compound	symmetry	method	result
Ba3OTe2	Pnma	DFT-r2SCAN	D_calc 5.09 g/cm^3; energy above the lowest-energy combination of other phases 40 meV atom⁻¹; crystal binding energy relative to isolated atoms 4.57 eV/atom
YTe5	Cmcm	r²SCAN+D4	K0 19 GPa
Lu6WO12	R-3	HSE06, on the structure from r²SCAN+rVV10, of the electrons alone, at long wavelengths	n_HSE06 2.019; HSE06-calculated refractive-index anisotropy Δn 0.046
(10-12)-oriented Ta2Ni3Si surface	P6_3/mmc	DFT-r2SCAN	surface energy σ 2.8 J m⁻²
AgZn2AlTe4	I-42m	HSE06+D3	calculated smallest direct gap 2.21 eV; D_calc 5.68 g/cm^3; energy above the lowest-energy combination of other phases 5 meV atom⁻¹
Ca2GeS4	Pnma	DFT-r2SCAN	magnetization M 0.0 μB per atom
Li6Au3Tl	P2_1/m	G0W0 from r²SCAN	G0W0 electron lifetime at 2 eV 5.1 fs; single-shot GW inelastic MFP of excited electrons at 2 eV 4.0 nm; single-shot GW inelastic MFP of excited electrons at 5 eV 1.0 nm; τh at 2 eV (G₀W₀) 5.6 fs; inelastic scattering length of holes at 2 eV in the G0W0 approximation 2.6 nm
(112)-oriented Fe5Co4 surface	I4/mmm	DFT-r2SCAN	work function φ 4.6 eV